P-AuBr, -3% uniaxial strain along [100] | PBE+D3(BJ) (remark: without LO-TO splitting) | top zone-centre optical mode: 239 cm⁻¹
Cd6SSe2Te3 (Cm) | PET-OMAD-S (machine-learned potential) (remark: without LO-TO splitting) | top zone-centre optical mode: 251 cm⁻¹
ScCu2InO4 (C2/m) | PBEsol (remark: without LO-TO splitting) | top zone-centre optical mode: 676 cm⁻¹
Pb2CdWO6 (Imm2) | PBEsol (remark: without LO-TO splitting) | top zone-centre optical mode: 828 cm⁻¹